DFT results

| compound | system | method | remark | (+2/0) charge transition level above the VBM of amorphous SiO2 [eV] | depth of the (+2/0) defect level below the conduction band edge of amorphous SiO2 [eV] | defect level (+1/0) above EV of silicon [eV] | separation of the Si conduction-band bottom from the +1/0 charge-state transition level, E_CBM − ε [eV] | (+1/0) charge transition level above the VBM of amorphous SiO2 [eV] | depth of the (+1/0) defect level below the conduction band edge of amorphous SiO2 [eV] |
|---|---|---|---|---|---|---|---|---|---|
| V_O near the SiO2/Si(111) interface | within a-SiO2, 5.6 Å beyond interface 2, first shell of 2 Si | DFT-HSE06 | one site in one model; one charge is only metastable; this method missed its lab check | 2.33 | 5.14 | -2.36 | 3.49 | 1.22 | 6.25 |